First-principles data

Zr-for-Hf substitution at the (100)-plane 180° ferroelectric domain wall in o-phase (Pca2_1) Hf₀.₅Zr₀.₅O₂, defect in charge state 0 at (0, 0, 0) of the nonpolar parent phase's cell, one per 51 Å² of wall, cations ordered in alternate (001) layers, tetragonal pattern conserved, polar layers in registry by HSE06 on r2SCAN+rVV10 geometries (remark: not checked against measurements; the fixed cell favours places midway through a step) => binding energy to the wall (positive if they attract) 0.005 eV